When Hf2Sb (space group I4/mmm) is calculated with DFT (r2SCAN), the resistivity times mean free path along worst axis is 23.1 ×10⁻¹⁶ Ω m².